Simulation summary

Within LDA, the (0001) facet of corundum (Al2O3) (film 4.3 angstroms in thickness) (remark: doubtful: it includes the strain energy of another functional's geometry) is found to have a surface energy per unit area of 2.29 J m⁻². Experimentally, Al2O3 (R-3c) has a mean surface energy of 1 J/m² (from equilibrium with liquid nickel, sessile drop).
Within PET-OMat-S (machine-learned potential), D019 Mg3Cd(0001) (film 5.1 angstroms in thickness) is found to have a surface energy per unit area of 0.54 J m⁻².
Within MEAM (force field), the (11-20) surface of TiAl (P-6m2) (10.1 Å film) is found to have a surface energy per unit area of 1.79 J m⁻².
orthorhombic ZrNiSi2(1 0 0) (Pmn21) (film 7.7 angstroms in thickness) was studied in PBE (remark: doubtful: it includes the strain energy of another functional's geometry), where its surface energy per unit area equals 1.30 J m⁻².
B2 CoFe(1 1 0) (Pm-3m) (film 11.9 angstroms in thickness) was studied in PBEsol, where its surface energy per unit area equals 2.66 J m⁻².
The (110) surface of LiAg2Cd (Fm-3m) (9.1 Å film) was studied in PBEsol, where its surface energy per unit area equals 0.86 J m⁻².
trigonal CsRbSnF6(11-20) (P3m1) (film 9.3 angstroms in thickness) was studied in revPBE (remark: doubtful: it includes the strain energy of another functional's geometry), where its surface energy per unit area equals 0.35 J m⁻².
The (100) surface of Pt4Pd (C2/m) (8.0 Å film) was studied in r2SCAN (remark: doubtful: it includes the strain energy of another functional's geometry), where its surface energy per unit area equals 1.97 J m⁻².